DFT results

Ga4InBAs6 (Pm) / r2SCAN meta-GGA / onset of strong absorption (10 per μm): 2.035 eV / reflectance at 589 nm: 37.78 % / refractive index at 589 nm: 4.109 / extinction coefficient at 589 nm: 0.561 / refractive index at 193 nm: 1.372 / extinction coefficient at 193 nm: 2.685
ordered Ba0.5Sr0.5Au2, (100) thin film, ~7 Å thick ({11-20} of the parent hexagonal lattice), outermost Au replaced by Ni / GGA-PBEsol / work function: 3.33 eV
TaAs2(001) surface (I4/mmm), 8.5 Å thick film / MS1 / work function: 4.84 eV
ordered In0.5Al0.5S(110) surface (C2/m), 5.1 Å thick film / GGA-PBEsol / surface energy: 0.22 J/m2
Y4Ag4Se3STe4 (Cm) / GGA-PBEsol (remark: doubtful) / mean electron effective mass: 0.64 m_e
PtRh (I41/amd), neutral platinum-site vacancy (VPt), Pt-rich case, periodic cell with 32 atoms / mBEEF (remark: doubtful: it includes the strain energy of another functional's geometry) / formation energy: 1.56 eV
Sn2Tl2S3 (C2/c), substitutional gallium on the tin site (GaSn), substitution level 1/8 / PET-OMat-S (machine-learned potential) / substitution energy: 0.38 eV
W2TaS4Se2 (Cm), two-dimensional crystal, 1-layer / HSE06+D3(BJ) / density of states within about 0.2 eV of the Fermi level: 0.241 states/eV per atom
Ga4Ni2CoCa (R-3m) / GGA-PBEsol (remark: without LO-TO splitting) / highest zone-center phonon frequency: 251 cm-1
B2 CoSi / mBEEF / density of states within about 0.4 eV of the Fermi level: 0.485 states/eV per atom / spin polarisation near the Fermi level: -61.25 % / largest spin moment on one atom: 0.941 μB
Li12TaBi3O16 (R3m) / MACE-MPA-0 (machine-learned potential) / transverse speed of sound in a polycrystal: 2.931 km/s / elastic Debye temperature: 442.8 K
CuMnZr2(110) surface (P4/mmm), 4.5 Å thick film / PBEsol+SOC (remark: doubtful) / net magnetic moment: 0.25 μB/atom
InIrMg2O6 (R3), neutral native iridium interstitial (Ir_i), simulation box of 40 atoms / DFT-LDA (remark: not the ground state) / net spin moment of the cell: 2.975 μB / largest spin moment on one atom: 0.581 μB
NiTiGeSi(100) surface (Pmn21), 3.8 Å thick film / DFT-LDA (remark: doubtful: it includes the strain energy of another functional's geometry) / surface energy: 1.60 J/m2
CdTlAsBr6 (P312), neutral thallium on the bromine site (TlBr), simulation box of 27 atoms / HSE06 hybrid DFT (remark: doubtful) / calculated widest gap near the Fermi level: 1.770 eV
Nb3AgO8 (Cm) / GGA-PBEsol / mean electronic relative permittivity: 5.564 / long-wavelength refractive index (mean over directions): 2.359